Simulation summary

rev-vdW-DF2 gives MoO$_2$Br$_2$ on Mo(321) with 10.8 preadsorbed H atoms per nm² (A = 1.11 nm²) (remark: it may split as it lands; a ligand has nearly left the adsorbed molecule) a net charge of the adsorbed species by Bader analysis of -2.11 e, a Δφ on adsorption of -0.10 eV and an upper end of the adsorbate's harmonic vibrational spectrum of 509 cm-1.

rev-vdW-DF2 predicts that O$_2$ on Rh(111) with 11.9 preadsorbed O atoms per nm² (A = 1.01 nm²) has a net charge of the adsorbed species by Bader analysis of -0.59 e, a Δφ on adsorption of 0.01 eV and an upper end of the adsorbate's harmonic vibrational spectrum of 830 cm-1.